Computed values

compound  system  functional  remark  vacancy-hop activation energy relative to Zr self-diffusion (migration barrier difference minus binding energy) [eV]
gallium in place of an zirconium atom in amorphous Ru50Zr50  sample mean, one value per site  PBEsol on r2SCAN geometries  the same calculation in r2SCAN missed its lab check; a learned potential made the glass; only 1 site gave a value; sites were chosen for an easy hop of the host's atom  -0.10